Simulation summary

According to HSE06, an O vacancy near the interface of HfO2/SiO2 on Si(110) (0.2 Å into the amorphous SiO2 from interface 1, the upper (110) face of Si against SiO2, at a site bonded to 2 Si) (remark: one site in one model; one charge is only metastable; this method missed its lab check) has an energy of the +1/0 charge transition level above the valence-band maximum of silicon of -2.45 eV, a CTL (+1/0) depth below the Si CBM of 3.57 eV, an Et − Ev (+1/0), a-SiO2 of 1.10 eV, an EC − Et (+1/0, a-SiO2) of 6.38 eV, an Et − Ev (+1/0), a-HfO2 of 0.41 eV and an EC − Et (+1/0, a-HfO2) of 5.15 eV.
At the r²SCAN+rVV10//rev-vdW-DF2 level, Al(CH3CH(CH2)CH3)2(acac) adsorbed on Al-terminated NiAl(100) (acac: acetylacetonate) (remark: the same calculation in rev-vdW-DF2 missed its lab check) shows an E_ads (negative if bound) of -3.77 eV and a formation energy w.r.t. Al(s) + CH4(g) + H2O(g) + H2(g) of 6.00 eV.
At the PBEsol on HSE06 geometries level, the Nb-Mg pair (Nb(Hf)–Mg(Hf)) in monoclinic HfO2 (charge 0, spin 1/2, about C1 symmetry, nucleus: Nb with 7 O at 1.84 to 2.31 Å, part of the defect, 4.24 Å from the atom with the most spin) (remark: this charge is never the stable one) shows a Voronoi spin population of the atom of -0.001 electrons.
At the RPBE + harmonic transition-state theory on rescaled r²SCAN geometries and vibrations level, interstitial He (He(i)) diffusion in Ni2Al3 (P-3m1, #164) (in the slowest direction, along [001]) (remark: not checked against measurements) shows a log10 of the diffusion coefficient in m²/s at 100 °C of -56.1, a log10 of the diffusion coefficient in m²/s at 400 °C of -33.2, a log10 of the diffusion coefficient in m²/s at 800 °C of -22.6, an activation energy for diffusion from the Arrhenius slope at 400 °C of 3.80 eV and a log10 of the diffusion pre-exponential factor D0 (m²/s) at 400 °C of -4.7.
According to HISS, C on O's site in rutile SnO2 (P42/mnm) (net spin 0 μB at charge +6 and 1 μB at charge +5) (remark: it has rearranged away from the named sites; the same atoms are lower as another defect; one charge is never the lowest (negative U); an unsure charge correction; such values missed their lab check) has a ΔE_rel at q = +6, initial geometry q = +5 of 1.10 eV, a SHR in charge state +6, from the geometry of charge state +5 of 38, an energy of the effective phonon mode at charge +6, 1D configuration coordinate for the +6/+5 transition of 24 meV, an energy of the effective phonon mode at charge +5, 1D configuration coordinate for the +6/+5 transition of 22 meV and an emission FWHM at 0 K for hole capture in charge state +5 of 0.49 eV.
At the HSE06 ΔSCF on r²SCAN geometries level, a Ga atom (neighbours O at 1.83, 1.87 and 1.91 Å; H at 1.65 Å; nearest metal Zn at 2.89 Å; 1.65 Å from the defect) at an O vacancy holding one H (charge -1; as H on metal; the missing O was bonded to 2 Ga and 1 Zn; nearest metals Ga at 1.4 Å, Zn at 1.8 Å, Ga at 2.2 Å, Ga at 3.1 Å and Ga at 3.2 Å) in amorphous Ga-Zn mixed oxide with a molar Ga-to-Zn ratio of 2:1 (remark: not checked against measurements; a learned potential made the glass; metals trap two of the electrons; without the cell's charged background, about 0.2 eV higher per unit of positive charge) shows a ΔEB(Ga 2p) with respect to the pristine-film Ga average of 0.49 eV.
According to r²SCAN+rVV10//rev-vdW-DF2, SiH3Cl on Co/Si-terminated CoSi(100) with 4.3 preadsorbed PF3 per nm² (1.17 nm² cell) (remark: the slab's lower magnetic state isn't used; a rough estimate, and no saddle; the path's top lies elsewhere) has an adlayer penetration energy, referenced to the gas-phase molecule of 0.01 eV.
At the HSE06 + one-dimensional multiphonon theory level, the vacancy-Na pair (V(O)–Na(Zn)) in ZnO (net spin 1 μB at charge 0 and 0 μB at charge -1) (remark: one charge is never the lowest (negative U); other routes probably dominate; such values missed their lab check badly, and real capture can be far faster) shows a direct multiphonon hole capture cross-section at 300 K, charge state -1 of 1.1e-17 cm², a direct multiphonon hole capture cross-section at 150 K, charge state -1 of 2.3e-18 cm², a direct multiphonon hole capture cross-section at 450 K, charge state -1 of 3.7e-17 cm², a direct multiphonon hole capture coefficient at 300 K for the defect in charge state -1 of 9.7e-11 cm³/s and an Ea of the hole-capture cross-section σp(T) around 300 K (initial charge state q = -1) of 0.07 eV.
At the r²SCAN on r²SCAN+rVV10 geometries level, an O atom (bonded to C, and to Al of the surface) of intact adsorbed COS on bare α-Al2O3(0001) (coverage 0.73 per nm²) shows an initial-state Bader charge of O (no core hole) of -1.28 e, a Bader charge on O in the core-hole state, including the charge of the hole of -0.75 e and a change in adsorbate Bader electron population from the ground state to the core-hole state (overestimates electron transfer) of 0.27.
According to r²SCAN-D4//ωB97X-D3(BJ), the gas-phase ion-pair formation e⁻ + Mg(OH)(dmap) → Mg(dmap)⁺ + OH⁻ + e⁻ (dmap: 1-dimethylamino-2-propoxo) (remark: not checked against measurements) has a thermodynamic threshold energy at 0 K of 9.05 eV.
At the HSE06 on r²SCAN geometries level, an O atom (bonded to 3 Ga; 2.87 Å from the defect) at an O vacancy holding one H (charge +1; as H on metal; the missing O was bonded to 1 In and 3 Ga; nearest metals Ga at 1.9 Å, Ga at 1.9 Å, Ga at 2.2 Å, In at 2.3 Å and Ga at 3.4 Å) in amorphous In-Ga mixed oxide with a molar In-to-Ga ratio of 1:2 (remark: such values missed their lab check; a learned potential made the glass) shows a C_Q(¹⁷O) of -5.01 MHz.
According to HSE06 on r²SCAN geometries, a Ga atom (bonded to 5 O; to 6 O without the defect; 3.14 Å from the defect) at interstitial H (charge +1; as a hydroxyl; nearest metals Ga at 2.3 Å, Ga at 2.4 Å, Ga at 2.7 Å, Ga at 3.0 Å and Ga at 3.0 Å) in amorphous In-Ga-Zn oxide (In:Ga:Zn = 1:4:1) (remark: such values missed their lab check; a learned potential made the glass) has a ⁷¹Ga quadrupolar coupling constant C_Q of 21.8 MHz.